First-principles data

DD-PBE0 on HSE06 geometries predicts that a zirconium–zirconium defect pair (Zr$_\text{Al}$–Zr$_\text{Al}$) in wurtzite AlN (charge +1, spin 1/2, about Cs symmetry, nucleus: Al with 4 N at 1.86 to 1.91 Å, 3.11 Å from the atom with the most spin) has a ²⁷Al C$_Q$ of -3.43 MHz and a ∫(ρ↑ − ρ↓) dV over the atom's Voronoi cell of 0.058 electrons.
PBEsol on HSE06 geometries gives interstitial Ag in α-Al2O3 (R-3c) (charge +2, spin 1/2, about Ci symmetry, nucleus: Al with 6 O at 1.82 to 1.99 Å, 3.71 Å from the atom with the most spin, mean of 2 alike) a ²⁷Al C$_Q$ of -2.88 MHz and a ∫(ρ↑ − ρ↓) dV over the atom's Voronoi cell of 0.003 electrons.